First-principles data

La$_2$BeO$_4$ [#62]
functional: r²SCAN
ε$_{elec}$ from r2SCAN: 3.74

Cs2SiSbP [P-1]
functional: r²SCAN
ε$_{elec}$ from r2SCAN: 6.06